DFT results

At the r2SCAN meta-GGA level, the recoil ejection of O from the surface of initially bare TiN(100), then modified (N replaced by O: 5.6 per nm²) (0.71 nm² slab at 0 K, O launched along the outward normal from 0.16 Å below the top atom, 5 bonds to substrate Ti) shows a mean length of its O-Ti bonds to the surface (before the kick) of 2.21 Å, a Bader charge of the kicked O (before the kick) of -1.43 e and a mean Bader charge of the Ti bonded to it (before the kick) of 1.70 e.